Calculations on L12 titanium trialuminide in Pm-3m with HSE03 yield a density of states within about 0.2 eV of the Fermi level of 0.539 states/eV per atom, a mean Fermi velocity of 5.445 10⁵ m/s, a shear modulus (Hill average) of 75.83 GPa, a Young's modulus (Hill average) of 186.1 GPa, an elastic constant C11 of 206.1 GPa and an elastic constant C12 of 67.40 GPa. Experimentally, TiAl3 (I4/mmm) has a Young's modulus of 217 GPa. Experimentally, TiAl3 (tI8, I4/mmm) has a shear modulus of 93 GPa (polycrystal, average of single-crystal constants).

Calculations on Ga2S2Te in R-3m (biaxially strained by -3% in the (0001) plane) with DFT (LDA) yield a density of states within about 0.2 eV of the Fermi level of 0.261 states/eV per atom, an energy relative to the unstrained cell of 19.39 meV/atom and a mean in-plane stress, positive in tension of -4.931 GPa.

Calculations on Al2Ir3Mn in P-3m1 with DFT (LDA) yield a density of states within about 0.2 eV of the Fermi level of 0.350 states/eV per atom, a spin polarisation near the Fermi level of 95.10 %, a largest spin moment on one atom of 3.183 μB, a magnetocrystalline anisotropy (positive for an easy axis) of 0.248 meV/atom, a magnetocrystalline anisotropy per volume (positive for an easy axis) of 3.027 MJ/m³ and an orbital moment of the most magnetic element of 0.096 μB.

With OFR2, we obtain for Cd3BaO4 in Cmmm a density of states within about 0.2 eV of the Fermi level of 0.133 states/eV per atom.